Calculated properties

Calculations on the (110) facet of ScHfAu4 (space group P4/mmm) (t_film = 9.9 Å) with mBEEF (remark: doubtful: the k-mesh, or the interpolation on it, may be too coarse) yield a density of states within about 0.2 eV of the Fermi level of 0.549 states/eV per atom.